Calculated properties

[r2SCAN+rVV10] BaZn3Si [P4/nmm, No. 129]: average DOS within approximately ±0.2 eV of the Fermi level = 0.396 states/eV per atom
[r2SCAN meta-GGA] Ba2AlO4 [I4/mmm]: average DOS within approximately ±0.2 eV of the Fermi level = 1.041 states/eV per atom